{"formula": "CrMn2Ru", "sg": "Fm-3m", "case": "on the lattice of CrMn2Ni", "xc": "WC", "remark": "doubtful: a control may not isolate what it is meant to, or may not be quite as described", "net magnetic moment [μB/atom]": 1.0}
{"formula": "Mn3SnAs", "sg": "P-4m2", "xc": "r2SCAN meta-GGA", "remark": "doubtful: the cell is unstable against strain in DFT", "bulk modulus [GPa]": 57}
{"formula": "SrCuTeF", "sg": "P4/nmm", "xc": "DFT (PBEsol)", "volume [Å³/atom]": 20}
{"formula": "VMoGe4", "sg": "C2/m", "xc": "PET-OMat-S (machine-learned potential)", "elastic Debye temperature [K]": 498.0}
{"formula": "W3Mo", "sg": "Cmmm", "xc": "DFT (PBEsol)", "volume [Å³/atom]": 16}
{"formula": "YCuSi", "sg": "Cmcm", "xc": "r2SCAN meta-GGA", "theoretical band gap [eV]": 0.0}
{"formula": "In3GaAsN2Sb", "sg": "Cm", "xc": "r2SCAN meta-GGA", "volume [Å³/atom]": 21}
{"formula": "1T-GeI2", "case": "+1.5% equibiaxial strain in (0001)", "xc": "r2SCAN+rVV10", "lowest optical phonon at the zone centre (negative if imaginary) [cm⁻¹]": 49.49}
{"formula": "Pt5AlP", "sg": "P4/mmm", "xc": "DFT (PBEsol)", "phonon-limited resistivity at 300 K [μΩ cm]": 20}
{"formula": "Au5In", "sg": "R32", "xc": "HSE06 hybrid DFT", "theoretical band gap [eV]": 0.0}
{"formula": "Na2AlGaSe4", "sg": "I-4", "xc": "DFT-LDA", "theoretical band gap [eV]": 2.0}
{"formula": "Zr3AuZn2", "sg": "P4mm", "xc": "DFT-LDA", "density of states within about 0.2 eV of the Fermi level [states/eV per atom]": 0.497}
{"formula": "CsLiGeF6", "sg": "P312", "xc": "r2SCAN+rVV10", "volume [Å³/atom]": 16}
{"formula": "L12 Ni3Co", "xc": "OFR2", "net magnetic moment [μB/atom]": 0.9, "experiment": "Co0.25Ni0.75 (alloy, Fm-3m): saturation moment per atom 0.89 μB"}
{"formula": "SrZn2Ga3", "sg": "P6/mmm", "xc": "vdW-DF3-opt1", "volume [Å³/atom]": 19}
{"formula": "Al2NP", "sg": "P-4m2", "xc": "DFT-LDA", "bulk modulus [GPa]": 130}
{"formula": "CaRu2GeAs", "sg": "I4mm", "xc": "HISS", "lowest optical phonon at the zone centre (negative if imaginary) [cm⁻¹]": 155.4}
{"formula": "IrB", "sg": "P6_3/mmc", "xc": "MS-PBEl", "volume [Å³/atom]": 10}
{"formula": "Ti2N2O", "sg": "I4/mmm", "xc": "DFT (PBEsol)", "formation energy [eV/atom]": -2.0}
{"formula": "In2GaN3", "sg": "P-3m1", "case": "uniaxial strain ε = +0.75% along [0001]", "xc": "r2SCAN meta-GGA", "mean transverse strain [%]": -0.143}
{"formula": "CoCu8", "sg": "I4/mmm", "case": "using the CoNi8 cell parameters", "xc": "EAM (force field)", "remark": "without LO-TO splitting", "highest zone-center phonon frequency [cm-1]": 282}
{"formula": "Y2Ni2Sn", "sg": "Immm", "xc": "DFT (PBEsol)", "formation energy [eV/atom]": -0.6}
{"formula": "ScAl4Sb4P", "sg": "I-4", "xc": "HISS", "theoretical band gap [eV]": 2.1}
{"formula": "BeZnS2", "sg": "P-4m2", "xc": "HSE06 hybrid DFT", "theoretical smallest direct gap [eV]": 4.212}
{"formula": "Cr5S4", "sg": "I4/m", "xc": "PET-OMat-S (machine-learned potential)", "remark": "not the ground state", "formation energy [eV/atom]": -0.4}
{"formula": "Hg3Al3S3I2Br", "sg": "P31m", "xc": "HSE06 hybrid DFT", "theoretical band gap [eV]": 1.8}
{"formula": "Ta3Ru2In3", "sg": "P-62m", "xc": "r2SCAN meta-GGA", "volume [Å³/atom]": 18}
{"formula": "BaO3", "sg": "Aea2", "xc": "r2SCAN+D3(BJ)", "remark": "without LO-TO splitting", "highest zone-center phonon frequency [cm-1]": 920}
{"formula": "Ca4TaSbN6", "sg": "C2", "xc": "PET-OMat-S+D3(BJ) (machine-learned potential)", "transverse speed of sound in a polycrystal [km/s]": 3.113, "elastic Debye temperature [K]": 415.3}
{"formula": "TiW3CN3", "sg": "P-6m2", "xc": "PET-OMAD-S (machine-learned potential)", "lowest optical phonon at the zone centre (negative if imaginary) [cm⁻¹]": 171.3}
{"formula": "Ti2AlC", "sg": "R3m", "xc": "r2SCAN+D3(BJ)", "theoretical band gap [eV]": 0.0, "experiment": "Ti2AlC (MAX phase, P63/mmc): band gap 0 eV (a metal, no gap)"}
{"formula": "CaCdCu4O6", "sg": "Pmm2", "case": "-1.5% equibiaxial strain in (100)", "xc": "HSE12s", "volume [Å³/atom]": 12}